Zr4Co5RhNi6 (space group Fmmm, no. 69) by PET-OMat-S (machine-learned potential) -> compression modulus 165 GPa
Ta8CoNi3Al12 (space group R-3m, no. 166) by EAM (force field) (remark: doubtful: it relaxed to a cell whose proportions differ from the given one's by over 8%) -> compression modulus 124 GPa
Ti5NbC2As2 (space group Amm2, no. 38) by PET-MAD-S 1.6 (machine-learned potential) -> compression modulus 153 GPa
Si3CO8 (space group C2, no. 5) by SevenNet-0 (machine-learned potential) -> compression modulus 57 GPa
K2NaNbO4 (space group I-4, no. 82) by PBEsol -> compression modulus 32 GPa
Mg5Ag4Zn (space group P4/mmm, no. 123) by PET-OMat-S (machine-learned potential) -> compression modulus 60 GPa
Ga4Al4N7As (space group Cm, no. 8) by PET-OMAD-S (machine-learned potential) -> compression modulus 156 GPa
W2Cr2CN3 (space group P-6m2, no. 187) by PET-OMat-S (machine-learned potential) -> compression modulus 335 GPa
Ga4Al4Te3SeS4 (space group P3m1) by PET-OMat-S+D3(BJ) (machine-learned potential) -> compression modulus 28 GPa
RuRhCoAl3 (space group P3m1, no. 156) by MACE-MPA-0 (machine-learned potential) -> compression modulus 198 GPa
In3GaBP2As3 (space group C2) by MACE-MPA-0 (machine-learned potential) -> compression modulus 64 GPa
SrGeV2O8 (space group C2/m, no. 12) by PET-OMat-S (machine-learned potential) -> compression modulus 61 GPa
Ti5ReMo2 (space group Pmm2, no. 25) by PET-OMAD-S (machine-learned potential) -> compression modulus 142 GPa
Ba2SrZn3O6 (space group C2, no. 5) by MACE-MPA-0 (machine-learned potential) -> compression modulus 81 GPa
B2NP (space group Pmc2_1, no. 26) by PBEsol -> compression modulus 235 GPa
HfTa2WC4 (space group Cm, no. 8) by PBEsol -> compression modulus 331 GPa
CaP2 (space group P2_1/m, no. 11) by r²SCAN (remark: doubtful: the cells may differ in a second way, such as a distortion that only some of them made, so their differences needn't come from the stated change) -> compression modulus 59 GPa
YAgPb2S4 (space group P2/m, no. 10) by MACE-MPA-0 (machine-learned potential) -> compression modulus 58 GPa
Mo8Cr (space group I4/mmm, no. 139) by PBEsol -> compression modulus 278 GPa
Mg3Y3CuSi2 (space group P-62m, no. 189) by PET-OMAD-S (machine-learned potential) -> compression modulus 67 GPa
IrPTe (space group P21/c) by optPBE-vdW -> compression modulus 134 GPa
Mo3PdSe8 (space group R-3, no. 148) by SevenNet-l3i5 (machine-learned potential) -> compression modulus 117 GPa
CrCo3 (space group I4/mmm, no. 139) by PBEsol (remark: doubtful) -> compression modulus 234 GPa
Zr8Se3S (space group Imm2, no. 44) by PET-OMAD-S (machine-learned potential) -> compression modulus 105 GPa
CdZn3O4 (space group R-3m, no. 166) by PBEsol -> compression modulus 175 GPa
Cs2SnCl6 (space group P-3m1, no. 164) by PBEsol -> compression modulus 10 GPa
Hf2ZrNbN4 (space group P-6m2, no. 187) by PET-MAD-S 1.6 (machine-learned potential) -> compression modulus 231 GPa
Au3Al3Se5S (space group Cm, no. 8) by PBEsol -> compression modulus 70 GPa
SbP3 (space group R3, no. 146) by PBEsol -> compression modulus 39 GPa
TaRhNiCu (space group I-4m2, no. 119) by SevenNet-l3i5 (machine-learned potential) -> compression modulus 180 GPa
Ag2Co2TeO6 (space group C2/m, no. 12) by MACE-MPA-0 (machine-learned potential) -> compression modulus 67 GPa
CsI2 (space group C2/m) by CAM-B3LYP -> compression modulus 6 GPa